Computed values

Calculations on an O atom (bonded to 2 Ga and 1 Zn; 3.86 Å from the defect) at an O vacancy (charge +2; the missing O was bonded to 4 Zn; nearest metals Zn at 2.2 Å, Zn at 2.5 Å, Zn at 2.6 Å, Ga at 3.3 Å and Ga at 3.6 Å) in amorphous indium gallium zinc oxide with an atomic ratio of In:Ga:Zn = 1:1:2 with LAK on r2SCAN geometries (remark: such values missed their lab check; a learned potential made the glass) yield a C_Q(¹⁷O) of 5.04 MHz.
With ωB97M-V/SMD//B3LYP-D4, we obtain for the cleavage of the Si–Ge bond by aqueous NH$_2$O⁻ in the SiH(OH)$_2$-GeH$_3$ cluster model of SiGe (3 additional explicit water molecules, 1 M etchant, associative mechanism) (remark: this method missed its lab check) a free energy of the product complex with respect to the isolated reactants at 25 °C of -111.3 kJ/mol.
With RPBE//rev-vdW-DF2, we obtain for the reaction Hf(NH2)I4* → HfI4* + NH2* on Hf/N-terminated HfN(100) (remark: this method puts whole depositions too far uphill) a reaction energy with each species adsorbed separately of 0.14 eV.
With r2SCAN+rVV10, we obtain for tetragonal (P42/nmc) Hf0.5Zr0.5O2 with Sr on 6.25% of the cation sites and compensating vacancies on 3.12% of the O sites (clamped to the polar phase's (111) plane at 0% biaxial strain, in its own lowest orientation, one quasi-random Hf15Zr15Sr2O62 cell) (remark: this method missed its lab check; the tetragonal cell is distorted, and is tetragonal only on average) an energy above the polar Pca2_1 film of -17.1 meV per formula unit.
Calculations on one impact of a neutral 35 eV Ar atom on clean Si(100)-p(2×2) (buckled dimers) + 10.2 Cl/nm² (polar angle 0°, aim 0.1 Å from highest Si, trajectory clearing Cl at 1.0 Å above the top by 1.85 Å and Si at the top by 0.10 Å, T$_{slab}$ = 0 K) with DFT (r2SCAN) (remark: not checked against measurements; one trajectory, not a mean) yield a permanent energy change of the relaxed substrate and any sputtered or scattered species at rest, referenced to the unbombarded substrate and free projectile of 1.65 eV.
With PBEsol on HSE06 geometries, we obtain for Al on Y's site next to interstitial O in cubic Y2O3 (space group Ia-3) (charge +1, spin 1/2, on the Y site with 6 O at a mean 2.28 Å, about C1 symmetry, nucleus: O with 3 Y at 2.25 to 2.34 Å and 1 O at 2.52 Å, with the most spin) (remark: this charge is never the stable one) a Fermi contact hyperfine coupling a$_{iso}$ of ¹⁷O of -21.5 MHz, an anisotropic part b of the ¹⁷O hyperfine interaction (A∥ = a$_{iso}$ + 2b) of -80.9 MHz, a ¹⁷O quadrupole coupling constant of -8.87 MHz and a spin density integrated over the atom's Voronoi cell of 0.552 electrons.
Calculations on an intermediate local minimum on the PES of the gas-phase insertion HfI$_4$ + GeH$_2$ → Hf(GeH$_2$I)I$_3$ (off-pathway species, S = 0, with both reactant-side and product-side bonds) with ωB97X-D3(BJ) yield a Hf–I distance (bond broken in the reaction) of 2.88 Å, a Hf-I MBO (bond broken on reaction) of 0.59, a r(Hf–Ge) for the bond made in the reaction of 2.90 Å, a Mayer bond order for the hafnium–germanium bond established in the course of the reaction of 0.43, a r(Ge–I) for the bond made in the reaction of 2.66 Å and a Mayer bond order for the germanium–iodine bond established in the course of the reaction of 0.76.
Calculations on SiClF$_2$* scission to SiClF* + F* on Si-terminated ZrSi$_2$ (021) (axis convention c < a < b) with r2SCAN+rVV10//rev-vdW-DF2 (remark: not checked against measurements) yield a reaction energy with each species adsorbed separately of -0.10 eV.
With hybrid DFT (HSE06), we obtain for the B$_{\mathrm{Mg}}$-Na$_{\mathrm{Mg}}$ associate in magnesium oxide (charge -1, spin 1/2, about Cs symmetry, nucleus: Na with 6 O at 2.17 to 2.23 Å and 1 B at 2.56 Å, part of the defect, 2.56 Å from the atom with the most spin) an e²qQ/h for ²³Na of -1.09 MHz, a η of 0.22, a spin density integrated over the atom's Voronoi cell of 0.005 electrons and a local s-channel spin population (PAW-sphere projection) of 0.001 electrons.
With HSE06 on r2SCAN geometries, we obtain for an O atom (bonded to 1 In and 2 Ga; 3.61 Å from the defect) at interstitial H (charge +1; as a hydroxyl; nearest metals Ga at 2.4 Å, Ga at 2.5 Å, Ga at 2.5 Å, Ga at 2.6 Å and In at 3.2 Å) in amorphous oxide of In and Ga in the atomic ratio 1:1 (remark: such values missed their lab check; a learned potential made the glass; the sign means little, as η is near 1) a C_Q(¹⁷O) of 5.40 MHz.
With DFT-PBEsol, we obtain for a single Co adatom on Ta(110) with Pt in a quarter of its top layer (remark: the same calculation in r2SCAN+rVV10 missed its lab check on metal adatoms; the added element's arrangement is assumed) an adsorption energy relative to the free atom (negative = bound) of -5.214 eV.
With DD-r2SCAN, we obtain for the P$_{\mathrm{Si}}$-H$_{\mathrm{i}}$ associate in sinoite (disilicon dinitride oxide) (ground-state configuration in each charge state) (remark: not checked against measurements) a lowest principal elastic dipole moment at charge -2 and E$_F$ = E$_v$ (positive sign: defect expands the lattice) of 12.1 eV, a middle of the three eigenvalues of the elastic dipole P, charge state q = -2, Fermi level pinned at the VBM, P > 0 for expansion of 15.8 eV and a P$_1$ in the -2 charge state for E$_F$ = E$_v$ (elastic dipole principal values ordered P$_1$ ≥ P$_2$ ≥ P$_3$, positive for dilatation of the crystal) of 22.9 eV.
Calculations on S on C's site next to a vacancy of C in 4H-SiC (space group P63mc) (on the hexagonal site of C and the quasi-cubic site of C, net spin 1 μB at charge +3 and 0 μB at charge +2) with hybrid DFT (HSE06) (remark: the pair isn't bound at some charges; such energies were too low in their lab check) yield a photon energy of vertical emission on electron capture at charge +3, if radiative of 1.99 eV, an E$_{abs}$ for electron photoemission to the conduction band from q = +2 (vertical) of 3.13 eV and an E$_{abs}$ for hole photoemission to the valence band from q = +3 (vertical) of 1.15 eV.
Calculations on an N atom (in C8H20N2Si; bonded to 2 C and Si) of reacted SiH2(NEt2)2 (split into C8H21N2Si (on Mo) and H (on Mo)) on Mo(110) (clean surface) (adsorbate coverage of 0.65 per nm²) with RPBE ΔSCF on r2SCAN+rVV10 geometries (remark: not checked against measurements; other products may be lower) yield a core-level N 1s binding-energy shift (relative to N bonded to 2 C and Si in gaseous SiH2(NEt2)2, after adding the adsorbate-free surface's work function) of -0.84 eV.
With hybrid DFT (HSE06), we obtain for tetragonal (P42/nmc) Hf0.5Zr0.5O2 with Al on 6.25% of the cation sites and F on 3.12% of the anion sites (stress-free, one quasi-random Hf15Zr15Al2O62F2 cell) (remark: not checked against measurements; the tetragonal cell is distorted, and is tetragonal only on average) a calculated E$_{gap}$ (counting any defect levels) of 5.9 eV.
Calculations on a Cl atom (in Cl3MoO; bonded to Mo) of the adsorbed product of the step MoOCl4 → MoOCl3* + Cl* on Pt(111) (clean surface) (adsorbate coverage of 0.94 per nm²) with r2SCAN on r2SCAN+rVV10 geometries (remark: the program warned about the relaxation's electronic state; the product may have lower forms) yield an atoms-in-molecules (AIM) charge on Cl in the ground state of -0.50 e.